PBEsol on HSE06 geometries predicts that a La–H defect pair (La_Zr–H_i) in monoclinic zirconia (#14) (charge -1, spin 1/2, about C1 symmetry, nucleus: Zr with 7 O at 2.09 to 2.27 Å, 3.32 Å from the atom with the most spin) (remark: hardly checked against measurements for such a metal; this charge is never the stable one; much of the isotropic part may be the PAW potential's error; the isotropic part is numerically unsure by about 3 MHz; the orbital term is left out, and may be large; the isotropic part lacks core polarization) has an isotropic ⁹¹Zr HFCC of 19.1 MHz.